DFT results

Hf3Zr2CN4 [C2/m], neutral C-on-N antisite (next to 6 Hf), 30-atom cell
functional: GGA-PBEsol
average nearest-neighbor outward relaxation at the defect site: -0.017 Å
maximum host-atom displacement Δr_max: 0.025 Å

ordered WSe0.5Te1.5, Mo dopant on a W site (next to 2 Se and 4 Te) in a sheet, 1 out of 12
functional: r²SCAN+rVV10+SOC
remark: doubtful: it includes the strain energy of another functional's geometry
substitution energy E_sub: -0.7 eV

platinum boride Pt2B [#194]
functional: BLYP
DOS near EF (about ±0.4 eV): 0.481 states/eV per atom

Sc2NiAg [P4/mmm], neutral Sc vacancy, 32-atom cell, from the pure elements
functional: GGA-PBEsol
energy of formation: 1.7 eV

titanium nitride Ti3N [#167], Sn dopant on a Ti site, 1 out of 24
functional: GGA-PBEsol
substitution energy E_sub: 1.5 eV

intermetallic NbRhPtCu (100) [#119], 3.9 Å thick
functional: r²SCAN
work function: 5.0 eV

BaF6Si (11-20) [#166], 7.2 Å thick
functional: HSEsol+SOC
calculated lowest direct band-gap energy E_dir: 9.227 eV

intermetallic ZrRuNiIn (110) [#216], 6.7 Å thick
functional: HSE12s
DOS near EF (about ±0.2 eV): 0.622 states/eV per atom

scandium ruthenium germanide Sc4Ru7Ge6 [#229], Bi dopant on a Ge site, 1 out of 12
functional: LDA
DOS near EF (about ±0.4 eV): 0.774 states/eV per atom

palladium antimonide Pd3Sb2 [#72], (010) facet, 5.4 Å thick
functional: LDA
remark: doubtful
DOS near EF (about ±0.2 eV): 0.690 states/eV per atom

HgS3SeZn3 (11-20) [#160], 3.9 Å thick
functional: HSE06
calculated lowest direct band-gap energy E_dir: 3.156 eV

Y2CuGe6 [Amm2], (010) surface, 8.0 Å film
functional: r²SCAN
work function: 4.1 eV

strontium tungsten gallium oxide SrWGaO5 [#15], Ta dopant on a W site, 1 out of 4
functional: HSE06
remark: doubtful: it includes the strain energy of another functional's geometry
substitution energy E_sub: -3.9 eV

tungsten molybdenum aluminum nitride WMo2AlN4 [#156], (11-20) facet, 5.9 Å thick
functional: r²SCAN+SOC
remark: doubtful: it includes the strain energy of another functional's geometry
specific surface energy: 1.4 J/m2

europium magnesium antimonide EuMg2Sb2 [#164], La dopant on a Eu site, 1 out of 6
functional: GGA-PBEsol
unit cell dimension a: 4.674 Å
unit-cell parameter c: 7.484 Å
⟨dNN⟩ (dopant site, 6-fold coordination): 3.265 Å
relative change in volume per atom: -0.072 %

Ga8PAs7 [I-42m]
functional: optB88-vdW
calculated largest Eg near the Fermi energy: 0.465 eV
calculated gap between the highest occupied and lowest unoccupied levels: 0.465 eV

iron silicide FeSi [#221], Sn dopant on a Fe site, Sn doping level: 25%
functional: PBEsol+DMFT
maximum long-time d-shell magnetic moment in the paramagnetic phase: 0.408 μ_B
largest instantaneous d-shell magnetic moment: 1.701 μ_B

Ti2MnPd3Cd2 [Fmmm]
functional: PET-OMat-S (machine-learned potential)
formation energy: -0.2 eV/atom

NaIrPb2O6 [R3]
functional: HSE06
DOS near EF (about ±0.4 eV): 0.313 states/eV per atom

hafnium titanium germanide Hf2Ti3Ge4 [#14], (010) facet, 3.4 Å thick
functional: r²SCAN+SOC
DOS near EF (about ±0.2 eV): 0.781 states/eV per atom

AgCNO [#148], Co dopant on an Ag site, 1 out of 6
functional: HSE06
calculated largest Eg near the Fermi energy: 2.741 eV
calculated gap between the highest occupied and lowest unoccupied levels: 2.741 eV
net spin magnetization integrated over the cell: 2 μ_B
maximum local spin moment: 1.925 μ_B

titanium molybdenum silicide TiMoSi4 [#12]
functional: PET-OMAD-S (machine-learned potential)
formation energy: -0.5 eV/atom

intermetallic LaZn2GaAl [#44]
functional: HSE06
calculated energy band gap: 0.0 eV

lanthanum zinc rhodium germanide LaZnRhGe2 [#119]
functional: HSE06
DOS near EF (about ±0.4 eV): 0.389 states/eV per atom

intermetallic RhSn4 (110) [#68], 11.1 Å thick
functional: LDA
remark: doubtful: it includes the strain energy of another functional's geometry
specific surface energy: 0.9 J/m2

fergusonite LaNbO4 [#15], vanadium dopant on a La site, 1 out of 4
functional: RS-DDH
calculated gap between the highest occupied and lowest unoccupied levels: 3.862 eV
net spin magnetization integrated over the cell: 2 μ_B
maximum local spin moment: 1.868 μ_B

intermetallic MgNiSn2 [#65], Fe dopant on a Ni site, 1 out of 9
functional: GGA-PBEsol
DOS near EF (about ±0.4 eV): 0.420 states/eV per atom
spin polarisation in the vicinity of the Fermi level: -10.10 %
net spin magnetization integrated over the cell: 1.049 μ_B
maximum local spin moment: 1.241 μ_B

yttrium palladium antimonide YPd2Sb [#194]
functional: r²SCAN+SOC
DOS near EF (about ±0.2 eV): 0.582 states/eV per atom

K2RbAuBr2 [Imm2]
functional: HSE06
Hill-averaged shear modulus GH: 6.59 GPa
Young's modulus (Voigt–Reuss–Hill average): 16.75 GPa
mixing energy relative to Rb3AuBr2 and K3AuBr2 in the Immm structure: 3.316 meV per atom
Hill-averaged Poisson ratio: 0.271
polycrystalline longitudinal elastic wave velocity vl: 2.409 km s⁻¹
transverse wave speed cT in a polycrystalline solid: 1.351 km s⁻¹

niobium tungsten carbide Nb4W2C5 [#5], N dopant on a C site (site 4 of 5), 1 out of 15
functional: HSE06
DOS near EF (about ±0.4 eV): 0.336 states/eV per atom

barium nickel oxide Ba3Ni2O6 [#139], (101) facet, 11.4 Å thick
functional: BEEF-vdW
DOS near EF (about ±0.2 eV): 0.499 states/eV per atom
spin polarisation in the vicinity of the Fermi level: -9.15 %
maximum local spin moment: 1.494 μ_B

BaUSi2O8 [Cmcm], neutral Si interstitial, 24-atom cell
functional: HSE06
remark: doubtful
calculated largest Eg near the Fermi energy: 0.909 eV
net spin magnetization integrated over the cell: 2 μ_B